Simulation summary

| crystal | system | functional | remark | energy of the segregated solute minus that at its most stable site in bulk Cu [eV] |
|---|---|---|---|---|
| C diffusion along the coincidence interface of Cu(111) with O-terminated α-quartz SiO2(0001) | matched at 4:1 surface cells, rotated by 0°, SiO2 strained by 2.8% and 2.8% | RPBE | the same calculation in r2SCAN missed its lab check; an idealized interface | -0.75 |
| H diffusion along the coincidence interface of Cu(111) with two sheets of graphene | matched at 12:13 surface cells, rotated by 16.1°, graphene strained by -1.5% and -1.5% | rev-vdW-DF2 | the same calculation in r2SCAN missed its lab check; an idealized interface | -0.61 |
| Zn diffusion along the coincidence interface of Cu(111) with Si-terminated 3C-SiC(111) | matched at 13:9 surface cells, rotated by 13.9°, SiC strained by -1.4% and -1.4% | RPBE | the same calculation in r2SCAN missed its lab check; an idealized interface | -0.02 |
| Mg transport along the coincidence interface of Cu(111) with TaN(0001) of WC type, N-terminated | matched at 4:3 surface cells, rotated by 30°, TaN strained by -0.6% and -0.6% | GGA-PBEsol | the same calculation in r2SCAN missed its lab check; an idealized interface | -1.09 |
| Si diffusion along the Cu(111)/N-terminated TiN(111) coincidence interface | matched at 4:3 surface cells, rotated by 30°, TiN strained by -2.4% and -2.4% | RPBE | the same calculation in r2SCAN missed its lab check; an idealized interface | -0.31 |
| hydrogen diffusion along the Σ=5 (001) twist boundary of face-centred cubic Cu | - | GGA-PBEsol | the same calculation in r2SCAN missed its lab check | -0.14 |
| Mn diffusion along the coincidence interface of Cu(111) with Al-terminated wurtzite AlN(0001) | matched at 13:9 surface cells, rotated by 13.9°, AlN strained by -2.2% and -2.2% | r2SCAN meta-GGA | this method missed its lab check; an idealized interface | -0.08 |
| W transport along the coincidence interface of Cu(111) with β-Si3N4(0001) | matched at 9:1 surface cells, rotated by 0°, Si3N4 strained by -0.3% and -0.3% | RPBE | the same calculation in r2SCAN missed its lab check; an idealized interface | -0.65 |
| Ru diffusion along the Cu(111)/Ti(0001) coincidence interface | matched at 4:3 surface cells, rotated by 30°, Ti strained by -0.6% and -0.6% | GGA-PBEsol | the same calculation in r2SCAN missed its lab check; an idealized interface; metastable, as the host can rebuild around the defect; the defect probably lies lower away from the interface | -1.12 |
| H diffusion along the coincidence interface of Cu(111) with Ta-terminated trigonal Ta2N(0001) | matched at 13:9 surface cells, rotated by 13.9°, Ta2N strained by -1.2% and -1.2% | GGA-PBEsol | the same calculation in r2SCAN missed its lab check; an idealized interface | -0.45 |